Calculations on a BaTa2O6(100) slab in Pbam, orthorhombic (9.1 Å slab) with DFT-PBE yield an ionization energy of 5.84 eV.
With rSCAN, we obtain for a wurtzite BeSe(11-20) slab (3.7 Å slab) an ionization energy of 6.81 eV.